Computed values

crystal; symmetry; case; theory; remark; result
W(110) with a terrace F density of 8.0 per nm²; -; etch step *WOF2 + *F → WOF3(g) (the W is an adatom, and takes F from the terrace), 1.13 nm² cell; RPBE//r2SCAN+rVV10; "not checked against measurements; a higher saddle may lie on the way; the open-shell product is less sure; the saddle may be that of another motion"; overall activation energy with desorption included, taken as the largest climb from any state to a later one 2.29 eV
antiperovskite La3InC; -; r2SCAN structure; r2SCAN + spin-orbit coupling + Boltzmann transport with a constant mean free path; the same calculation in r2SCAN missed its lab check; initial slope dρ_H/dB of the ordinary Hall resistivity at 295 K (negative if electron-like) 9.06 ×10⁻¹⁰ m³/C
C at the Ir(111)/β-Si3N4(0001) coincidence interface; -; one solute atom per 1.60 nm², matched at 25:3 surface cells, rotated by 30°, Si3N4 strained by 3.2% and 3.2%; DFT (r2SCAN); "this method missed its lab check; an idealized interface, with no sites tried inside the Si3N4; includes a transfer of charge that parted faces wouldn't have"; "effect of solute on work of separation, per solute atom, Rice-Wang (positive = cohesion-enhancing, negative = embrittling), Si3N4-side fracture surface carrying the solute 1.37 eV; ΔW_sep/A, solute on the Si3N4 fracture surface 0.14 J/m^2"
clean Pt(111); -; one impact of a neutral 14.3 eV Xe atom, incident at 45° from the normal, on a line that passes 1.30 Å from Pt at the top and 0.93 Å from Pt at the top, slab at 0 K, depths below the host's highest atom, negative above it; r2SCAN molecular dynamics; one trajectory, not a mean; "shortest projectile–atom distance in the 1.3 fs snapshot 4.44 angstrom; shortest projectile–atom distance in the 16.5 fs snapshot 3.90 angstrom; shortest projectile–atom distance in the 30.6 fs snapshot 3.45 angstrom; shortest projectile–atom distance in the 44.8 fs snapshot 3.07 angstrom; shortest projectile–atom distance in the 59 fs snapshot 2.80 angstrom; shortest projectile–atom distance in the 73.6 fs snapshot 2.38 angstrom"
an isolated pair of neutral Ar and Cr atoms; -; lowest electronic state found, relative to the separate atoms; scalar-relativistic r2SCAN; not checked against measurements; "interaction energy at a separation of 0.2 Å 8297.1 eV; interaction energy at a separation of 0.25 Å 5257.3 eV; interaction energy at a separation of 0.3 Å 3448.8 eV; interaction energy at a separation of 0.35 Å 2351.0 eV; interaction energy at a separation of 0.4 Å 1647.0 eV; interaction energy at a separation of 0.45 Å 1185.0 eV"
Sn_Mo in the outermost atomic layer of Mo(111); -; -; r2SCAN+rVV10 on rescaled rev-vdW-DF2 geometries; the same calculation in rev-vdW-DF2 missed its lab check on pure metals; "E_f(Sn_Mo) with μ_Sn from solid α-Sn and μ_Mo from solid Mo -1.94 eV; segregation energy E_seg with respect to the same type of site at a depth of 5.2 Å (negative if this site is favoured) -2.95 eV"
hydroxylated (001)-oriented monoclinic HfO2 with 7.6 bridging OH nm⁻², plus 3.8 adsorbed HCl nm⁻²; -; removal of one surface atom as H2O(g), 1.05 nm² cell; r2SCAN+rVV10; "not checked against measurements; an upper bound"; energy cost of removal at the easiest site found, with any ligands abstracted from the surface 1.73 eV
reaction TiBr4(g) + 7/3 Al(CH3)2Cl(g) + 7/2 H2(g) → TiAl(s) + 4/3 AlBr3(g) + 14/3 CH4(g) + 7/3 HCl(g); -; -; CCSD(T) with measured sublimation enthalpies and rev-vdW-DF2's formation energy of the solid; -; ΔrH(298 K) -0.52 eV
C diffusion along the coincidence interface of Rh(111) with Al-terminated α-Al2O3(0001); -; matched at 3:1 surface cells, rotated by 30°, Al2O3 strained by -2.2% and -2.2%; DFT (r2SCAN); "this method missed its lab check; an idealized interface; the cell's two interfaces act on each other across the thin layer"; "relative energy of substitutional C, referenced to the most stable C state there 0.39 eV; energy difference between interstitial C and the most stable state of C there 0.00 eV"
wurtzite Al0.75Sc0.25N with Ca on 6.25% of the cation sites and compensating vacancies on 2.08% of the N sites; -; stress-free, one quasi-random Al33Sc12Ca3N47 cell; hybrid DFT (HSE06); the same calculation in r2SCAN+rVV10 missed its lab check; k_t² 23.4 %
reaction BClI2(g) + e⁻ → BI2⁻(g) + Cl(g); -; -; r2SCAN-D4//ωB97X-D3(BJ); not checked against measurements; thermodynamic energy threshold E_thr at 0 K 3.13 eV
amorphous In-Ga-O with In:Ga = 1:1; -; "Ga atom (bonded to 4 O; 3.64 Å from the defect) at an O vacancy holding one H (charge +1; as H on metal; the missing O was bonded to 1 In and 2 Ga; nearest metals Ga at 1.7 Å, In at 2.2 Å, Ga at 2.8 Å, In at 3.4 Å and Ga at 3.6 Å)"; DFT (r2SCAN); "not checked against measurements; a learned potential made the glass; includes a lasting rearrangement of the glass; without the cell's charged background, about 0.2 eV higher per unit of positive charge; with the core hole its sign may differ"; "Ga 1s binding energy shift in the initial-state approximation, relative to the Ga mean in the pristine film 0.09 eV; initial-state chemical shift of the Ga 1s XPS binding energy from the same atom's defect-free value -0.08 eV"
amorphous In-Zn-O with In:Zn = 1:1; -; "O atom (neighbours In at 2.14 Å (which has 6 O), In at 2.16 Å (6 O), In at 2.17 Å (6 O); 3.02 Å from the defect) at interstitial H (charge -1; as H on metal; nearest metals Zn at 1.7 Å, In at 1.8 Å, In at 3.1 Å, Zn at 3.1 Å and In at 3.3 Å)"; HSE06 ΔSCF on r2SCAN geometries; "not checked against measurements; a learned potential made the glass; usually not the lowest form at this charge; includes a lasting rearrangement of the glass; without the cell's charged background, about 0.2 eV higher per unit of positive charge"; XPS chemical shift ΔEb of the O 1s level relative to its mean in the defect-free film -0.83 eV
ScRhSi; Pnma, orthorhombic; r2SCAN structure, axes b < a < c; LAK + Boltzmann transport with a constant mean free path; not checked against measurements; "[ρ(B) − ρ(0)]/ρ(0) (orbital, B ⊥ J, mean of three axes, Bλ = 100 T nm) 0.50 %; [ρ(B) − ρ(0)]/ρ(0) (orbital, B ⊥ J, mean of three axes, Bλ = 1000 T nm) 23 %; orbital contribution to the longitudinal magnetoresistance at Bλ = 100 T nm, averaged over x, y and z 0.19 %; orbital contribution to the longitudinal magnetoresistance at Bλ = 1000 T nm, averaged over x, y and z 7.6 %"
silver cluster containing 4 atoms, supported on copper(111); -; lowest form found, unreacted with the surface; RPBE; the same calculation in r2SCAN+rVV10 missed its lab check; "island binding energy per atom with respect to well-separated adatoms (> 0 if bound) 0.03 eV; energy to remove one atom from the cluster as an isolated adatom 0.13 eV; energy per atom relative to the bulk metal 0.14 eV; binding energy per atom relative to free atoms (positive = bound) 1.88 eV; energy to split into supported clusters of 2 and 2 atoms 0.11 eV"
TiC(100)-supported Rh_5 cluster (bare support); -; unreacted with the surface; RPBE; "the same calculation in r2SCAN+rVV10 missed its lab check; a larger cell may hold a lower, longer shape; rests on an intact structure that is metastable against reacting with the surface"; energy of the heaped or upright form less the flat-lying form 0.45 eV
removal of one chlorine atom from an isolated AsCl2(SH) molecule to leave AsCl(SH); -; -; r2SCAN-D4//ωB97X-D3(BJ); not checked against measurements; bond dissociation energy D_0 3.14 eV
F on N's site in a stack of orthorhombic Hf0.5Zr0.5O2 between TiN(111) electrodes with 5.6 more O per nm²; -; 1.0 Å inside the electrode from interface 1, at a site bonded to 6 Ti, 6.3×10¹³ per cm²; LAK; one site in one model; fluorine Bader charge -0.90 e
amorphous Ga-Zn-O with Ga:Zn = 2:1; -; 96 O atoms, defect-free, quenched sample 1; DFT (r2SCAN); "such values missed their lab check; a learned potential made the glass"; "average magnitude of the ¹⁷O quadrupole coupling constant C_Q over all O atoms 4.76 MHz; mean absolute value of C_Q (e²qQ/h) for ¹⁷O at the 78 sites bound to 3 metal centres 5.14 MHz; mean absolute value of C_Q (e²qQ/h) for ¹⁷O at the 17 sites bound to 4 metal centres 3.03 MHz"
a-SiCN:H with 39 at.% H (modeled as Si36N22C28H54); -; reaction Si-H + H2S → Si-SH + H2 of one molecule with one Si-H bond, at one 1.5 Å bond picked for a low transition state, with the attacked Si bonded to 2 H, 1 N and 1 C, and the leaving H to 1 Si; r2SCAN on r2SCAN+rVV10 geometries; "not checked against measurements; the glass is a bond-switching model"; relative energy ΔE of the reactant complex (free gas + empty glass = 0) -0.17 eV
InGaZnO4 with an amorphous structure; -; "Zn atom (bonded to 4 O; 3.67 Å from the defect) at an O vacancy holding one H (charge +1; as H on metal; the missing O was bonded to 2 In and 2 Zn; nearest metals Zn at 1.9 Å, In at 2.0 Å, In at 2.4 Å, Zn at 2.5 Å and Zn at 3.8 Å)"; LAK on r2SCAN geometries; "such values missed their lab check; a learned potential made the glass"; C_Q(⁶⁷Zn) 31.0 MHz
Ir; Fm-3m, cubic; As on Ir's site at the intrinsic stacking fault on (111); RPBE on r2SCAN geometries; not checked against measurements; segregation energy at the site closest to the fault plane (negative = bound) -0.322 eV
SiClN(CH3)2 on Si-terminated TiSi(210) (b < c < a setting); -; -; rev-vdW-DF2; this method missed its lab check; ΔE_form against gas-phase CH4, NH3, SiH4, HCl and H2 -0.70 eV
the aqueous cleavage of the Si-Si bond of Si(SiH3)(OH)2-SiH3 (a cluster model of silicon) by water (helped by H3PO4); -; 3 further explicit waters, etchant at 1 mol/L, direct path with no adduct; ωB97M-V/SMD//B3LYP-D4; this method missed its lab check; "gas-phase electronic term ΔE‡_gas of the Gibbs energy of activation at 25 °C 17.1 kJ mol⁻¹; continuum solvation correction ΔΔG_solv to the free-energy barrier at 25 °C 19.8 kJ mol⁻¹; contribution of the zero-point energy change to the free energy of activation at 25 °C 2.4 kJ mol⁻¹; thermal enthalpy component of the free energy barrier at 25 °C -1.2 kJ mol⁻¹; -TΔS term in the Gibbs free energy barrier at 25 °C 55.4 kJ mol⁻¹"